DFT results

## Ti2Ta2CoAl7 [#44], -1.5% (001) biaxial strain
r²SCAN results
magnetic moment per atom: 0.10 μB per atom

## hexagonal GeSb4Te7 [#164], [11-20], [1-100] shear strain component = +2.25%
r²SCAN+rVV10 results
mean NN distance: 2.998 Å
shortest Sb nearest-neighbour distance: 2.985 Å
longest Sb bond length in the first coordination shell: 3.180 Å

## CoRh6Pt [#123]
BEEF-vdW results
density of electronic states g(E) within roughly 0.4 eV on either side of the Fermi level: 1.444 states/eV per atom
largest atomic spin magnetic moment: 1.733 μ_B

## Sr2TaNbN2O4 [#103], at a pressure of 7.5 GPa
HSE06 results
calculated min. direct gap: 2.562 eV

## C8H6F3NO [#2]
r²SCAN+D3(BJ) results
calculated min. direct gap: 3.806 eV

## Sn2Ge2SeTe3 [#8], [010], [001] shear strain component = +4.5%
r²SCAN results
strain energy: 5.395 meV per atom
shear component of the stress tensor: 1.293 GPa

## Ag3PtCu2Al10 [#38]
r²SCAN results
cell parameter a: 5.593 Å
b-axis lattice constant: 5.583 Å
cell length c: 15.71 Å
crystal density: 6.199 g/cm3
mean NN distance: 2.685 Å

## HfFe4Pt [#216], noncollinear tetrahedral spin configuration
WC results
magnetic moment per atom: 0.00 μB per atom

## La3BiSe2 [#164]
PET-OMat-S (machine-learned potential) results
formation enthalpy: -1.66 eV/atom

## CaLuSi2 [Amm2]
PET-OMat-S (machine-learned potential) results
lowest zone-centre optic mode frequency (negative when imaginary): 135.6 cm^-1

## La2CuAu3Sn4 [#115], -0.8% (110) biaxial strain
r²SCAN results
density of electronic states g(E) within roughly 0.2 eV on either side of the Fermi level: 0.363 states/eV per atom
strain energy: 1.429 meV per atom
⟨σ∥⟩ (tension positive): -1.086 GPa

## Pb3Be2S5 [#12]
r²SCAN results
effective mass of electrons: 0.27 mₑ

## CoGaGe [#129], -2.4% (001) biaxial strain
PBEsol results
average volume per atom: 13.5 Å³ per atom

## Mn2Pd3 [#139], collinear up-up-down state
LDA results
calculated band-gap energy: 0.00 eV

## Mg3Al2SiO8 [#8], +1% (010) biaxial strain
DD-PBE0 results
calculated band-gap energy: 6.60 eV

## Ir3PtPd [R3m], at 2.5 GPa
v2-sregTM results
density of electronic states g(E) within roughly 0.2 eV on either side of the Fermi level: 1.234 states/eV per atom

## In4B2Sb3As3 [P-4m2]
PET-MAD-S 1.6 (machine-learned potential) results
lowest zone-centre optic mode frequency (negative when imaginary): 29.14 cm^-1

## W2RuPt9 [#123]
r²SCAN-L results
formation enthalpy: -0.02 eV/atom

## CrNb2CN2 [#139]
r²SCAN results
formation enthalpy: -0.83 eV/atom

## Sc5Bi4Se [#87]
r²SCAN results
crystal density: 7.320 g/cm3
mean NN distance: 2.895 Å
cell parameter a: 9.331 Å
cell length c: 5.938 Å
average Bi-site bond length (6 nearest neighbors): 2.979 Å

## FePtAl [#194]
LAK results
average volume per atom: 14.5 Å³ per atom

## Sc5Sb4Te [#71]
r²SCAN results
average volume per atom: 25.6 Å³ per atom

## C8H14O4 [#1], -1% (010) biaxial strain
rVV10 results
remark: doubtful: the cell may not be fully relaxed
strain perpendicular to the (010) plane: 1.092 %

## Na2H4ScO4Cl [#129]
GW (G0W0 from r²SCAN) results
calculated min. direct gap: 7.188 eV